Simulation summary

TiPdAu6 in C2/m, -2% uniaxial deformation along [100] | r2SCAN meta-GGA | density of states N(E) averaged over approximately EF ± 0.2 eV: 0.543 states/eV per atom | strain energy per atom: 1.815 meV/atom | uniaxial stress (+ tensile, − compressive): -1.657 GPa
InSbS2 in R3m, +1.5% biaxial strain in the (0001) plane, other dimensions held | DFT-LDA (remark: doubtful) | effective mass of electrons: 0.28 mₑ